Simulation summary

Formula & Space group & Case & Functional & Remark & Highest-frequency Γ mode without LO–TO splitting [cm-1] \\
\hline
K$_{2}$ZnSnSeTe$_{3}$ & Cm & - & MACE-MPA-0 (machine-learned potential) & without LO-TO splitting & 186 \\
Bi$_{2}$CrAlO$_{6}$ & R3 & using the Bi$_{2}$CrGaO$_{6}$ cell parameters & SevenNet-l3i5 (machine-learned potential) & without LO-TO splitting & 636 \\
In$_{2}$GaAlAs$_{4}$ & P3m1 & - & PBEsol & without LO-TO splitting & 348 \\
Y$_{2}$In & P6$_{3}$/mmc & ε_[1-100] = -1.2%, uniaxial & PBEsol & without LO-TO splitting & 171 \\
Mg$_{2}$YSi$_{2}$ & P4/mmm & +1.6% equibiaxial strain in (001) & HSE06 & without LO-TO splitting & 480 \\
AgAu$_{5}$Sn$_{2}$ & I4/mmm & - & r2SCAN & without LO-TO splitting & 134 \\
HfGeO4 & I41/a & -1.2% biaxial strain in the (001) plane & PBEsol & without LO-TO splitting & 790 \\
ordered Hf$_{0.5}$Zr$_{0.5}$O$_{2}$ & Pmn2$_{1}$ & - & PET-OMAD-S (machine-learned potential) & without LO-TO splitting & 677 \\
TiTaNbIr & F-43m & - & PET-MAD-S 1.6 (machine-learned potential) & without LO-TO splitting & 235 \\
alpha-B & R-3m & ε_[11-20] = +1.5%, uniaxial & r2SCAN & without LO-TO splitting & 1184 \\
AlB2-type YSi$_{2}$ & - & ε_[0001] = +0.8%, uniaxial & PBEsol & without LO-TO splitting & 419 \\
SrZn2AlSi & Imm2 & - & HSE06 & without LO-TO splitting & 343 \\
Co$_{2}$FePd$_{5}$ & I4/mmm & - & HSE06 & without LO-TO splitting & 221 \\
Mg4AuTl & I422 & - & PBEsol & without LO-TO splitting & 250 \\
Ti$_{10}$PbSi & C2/m & - & PBEsol & doubtful: it relaxed to a cell whose proportions differ from the given one's by over 8%; without LO-TO splitting & 291 \\
NbWMo$_{4}$ & Cmm2 & - & PBEsol & without LO-TO splitting & 260 \\